First-principles data

Q: What does DFT-r2SCAN give for Bi₃AgO₆ [P2/m] (remark: without LO-TO splitting)?
A: The maximum zone-center phonon frequency (no LO-TO splitting) is 576 cm^-1.